Relaxed structures from a DFT study of RuF5 adsorbed on Al/Ru-terminated RuAl(110)

They can include metastable forms and reference structures, such as a clean host or a free molecule. Learned potentials proposed many of the starting structures, and made any amorphous part.

A slab (Al32F5Ru33), relaxed in rev-vdW-DF2 with the first 32 atoms held:
70
Lattice="10.3674 0 0 -3.4558 9.7744 0 0 0 22.5" pbc="T T F"
Ru 0.864 1.222 6
Al 3.456 1.222 6
Ru 6.048 1.222 6
Al 8.639 1.222 6
Al 0 3.665 6
Ru 2.592 3.665 6
Al 5.184 3.665 6
Ru 7.776 3.665 6
Ru -0.864 6.109 6
Al 1.728 6.109 6
Ru 4.32 6.109 6
Al 6.912 6.109 6
Al -1.728 8.553 6
Ru 0.864 8.553 6
Al 3.456 8.553 6
Ru 6.048 8.553 6
Al 0 0 8.116
Ru 2.592 0 8.116
Al 5.184 0 8.116
Ru 7.776 0 8.116
Ru -0.864 2.444 8.116
Al 1.728 2.444 8.116
Ru 4.32 2.444 8.116
Al 6.912 2.444 8.116
Al -1.728 4.887 8.116
Ru 0.864 4.887 8.116
Al 3.456 4.887 8.116
Ru 6.048 4.887 8.116
Ru -2.592 7.331 8.116
Al 0 7.331 8.116
Ru 2.592 7.331 8.116
Al 5.184 7.331 8.116
Al 8.699 1.307 10.129
Al 3.39 8.46 10.059
Ru 0.876 1.209 10.234
Al 3.471 1.231 10.196
Al 0.008 3.676 10.196
Ru 2.594 3.671 10.204
Al 5.184 3.659 10.178
Ru 7.759 3.672 10.234
Ru -0.859 6.112 10.204
Al 1.72 6.098 10.208
Ru 4.342 6.104 10.234
Al 6.915 6.127 10.196
Al -1.735 8.551 10.178
Ru 0.852 8.572 10.234
Ru 6.099 1.196 10.421
Ru 6.006 8.593 10.42
Ru 4.254 9.681 12.032
Ru -0.838 2.48 12.246
Ru 2.619 7.37 12.212
Al 1.764 2.442 12.336
Ru 4.322 2.498 12.273
Ru 0.852 4.87 12.3
Al 3.421 4.919 12.349
Ru 6.027 4.88 12.265
Al 8.627 4.92 12.336
Ru -2.541 7.35 12.274
Ru -0.863 9.752 12.265
Al 0.042 7.309 12.35
Al 0.08 0.05 12.577
Al 5.083 0.029 12.62
Al 6.934 2.536 12.577
Al 5.246 7.245 12.618
Ru 7.893 0.167 14.298
F 9.955 0.354 14.335
F 7.383 2.173 14.336
F 4.926 7.859 14.298
F 2.312 9.709 14.301
F 4.199 9.598 16.164

A slab (Al32F5Ru33), relaxed in rev-vdW-DF2 with the first 32 atoms held:
70
Lattice="10.3674 0 0 -3.4558 9.7744 0 0 0 22.5" pbc="T T F"
Ru 0.864 1.222 6
Al 3.456 1.222 6
Ru 6.048 1.222 6
Al 8.639 1.222 6
Al 0 3.665 6
Ru 2.592 3.665 6
Al 5.184 3.665 6
Ru 7.776 3.665 6
Ru -0.864 6.109 6
Al 1.728 6.109 6
Ru 4.32 6.109 6
Al 6.912 6.109 6
Al -1.728 8.553 6
Ru 0.864 8.553 6
Al 3.456 8.553 6
Ru 6.048 8.553 6
Al 0 0 8.116
Ru 2.592 0 8.116
Al 5.184 0 8.116
Ru 7.776 0 8.116
Ru -0.864 2.444 8.116
Al 1.728 2.444 8.116
Ru 4.32 2.444 8.116
Al 6.912 2.444 8.116
Al -1.728 4.887 8.116
Ru 0.864 4.887 8.116
Al 3.456 4.887 8.116
Ru 6.048 4.887 8.116
Ru -2.592 7.331 8.116
Al 0 7.331 8.116
Ru 2.592 7.331 8.116
Al 5.184 7.331 8.116
Al 3.456 1.222 10.191
Al 8.639 1.222 10.217
Al 0.006 3.674 10.184
Ru 2.596 3.666 10.2
Al 5.192 3.66 10.194
Ru -0.865 6.113 10.2
Al 1.728 6.109 10.217
Ru 4.321 6.105 10.2
Al 6.912 6.109 10.191
Al 3.449 8.544 10.184
Al -1.736 8.559 10.194
Ru 0.86 8.552 10.2
Ru 0.83 1.22 10.261
Ru 6.081 1.224 10.261
Ru 7.785 3.634 10.261
Ru 6.038 8.585 10.261
Al 5.158 0.018 12.318
Al 1.754 2.426 12.318
Ru 4.29 2.471 12.27
Ru 0.851 4.868 12.267
Al 3.425 4.909 12.345
Ru 6.011 4.906 12.27
Al 8.614 4.906 12.318
Ru -2.556 7.312 12.27
Al 0.031 7.309 12.345
Ru 2.605 7.35 12.267
Al 5.209 7.312 12.318
Ru -0.834 9.747 12.27
Ru -0.839 2.479 12.381
Ru 4.294 9.739 12.381
Al 6.858 2.481 12.557
Al -3.402 9.737 12.557
F 10.334 0.024 14.388
Ru 8.639 1.222 14.405
F 6.945 2.419 14.388
F -0.582 2.856 14.462
F 4.038 9.362 14.462
F 8.639 1.222 16.302
